| Compound | Symmetry | Functional | Volume per atom [Å³ per atom] |
|---|---|---|---|
| Rb$_3$AuSn$_4$ | #59 | r²SCAN | 39.8 |